Mg<sub>3</sub>MoN<sub>4</sub> (Pmn2<sub>1</sub>) by DFT-r2SCAN => average self-force constant of Mg 163 N/m, average self-force constant of Mo 739 N/m, average self-force constant of N 276 N/m
MgMnV(PO<sub>4</sub>)<sub>2</sub>F<sub>2</sub> (P-1) by r2SCAN+U => average self-force constant of Mg 194 N/m, average self-force constant of Mn 189 N/m, average self-force constant of V 402 N/m, average self-force constant of P 957 N/m, average self-force constant of O 340 N/m, average self-force constant of F 125 N/m